r2SCAN+rVV10 run on rhombohedral Bi2Te3 (R-3m) finished: highest phonon frequency = 146 cm-1, mean phonon frequency = 83 cm-1, Debye temperature of the mean phonon frequency = 158 K, widest phonon gap = 0 cm-1, zero point energy = 15.4 meV/atom, isochoric specific heat at 298 K = 0.153 J/(g K); vs measured: Debye temperature 150 K